MnNiTe2 in P-3m1, no. 164, (10-10) surface, 13.9 Å film; GGA-PBE; WF 4.62 eV
ScGaO3 in C2/m, no. 12, (100) surface, 12.5 Å film; GGA-PBE; IP 6.52 eV